{"formula": "amorphous Ga-Zn-O with Ga:Zn = 1:1", "case": "O atom (bonded to 1 Ga and 2 Zn; 3.73 Å from the defect) at interstitial H (charge -1; as a hydroxyl; nearest metals Zn at 2.4 Å, Ga at 2.5 Å, Ga at 2.6 Å, Zn at 2.6 Å and Ga at 2.9 Å)", "xc": "HSE06 on r2SCAN geometries", "remark": "such values missed their lab check; a learned potential made the glass; metals trap two of the electrons", "¹⁷O quadrupole coupling C_Q (eQV_zz/h) [MHz]": 5.30}